First-principles data

PBEsol on r²SCAN+rVV10 geometries run on a free-standing (101) film of 6 cation layers cut from tetragonal (P42/nmc) ZrO2, indexed on a 3.6 × 3.6 × 5.2 Å cell, with 2 H2O taken up on each face, doped with 2 Al for Zr and 1 O vacancy per 45 Å² cell, dopants in the second cation layer (remark: the same calculation in r2SCAN+rVV10 missed its lab check; includes a lasting rearrangement of the host; the doped film is only metastable with the dopants in the middle) finished: segregation energy E_seg relative to the slab centre (negative = favourable) = -0.369 eV per Al